Calculated properties

hexagonal CdTe / Stillinger-Weber (force field) / G_Hill: 19.95 GPa / isotropic Young's modulus in the Voigt–Reuss–Hill (VRH) scheme: 51.77 GPa / stiffness matrix element C11: 70.60 GPa / stiffness matrix element C12: 30.37 GPa / stiffness matrix element C13: 26.96 GPa / stiffness matrix element C33: 74.10 GPa [measured: CdTe (F-43m): shear modulus 14.2 GPa, Young's modulus 38.4 GPa]
orthorhombic ordered Ge0.5Si0.5O2 [Cmmm, No. 65] / r2SCAN0 / calculated minimum direct energy gap: 6.418 eV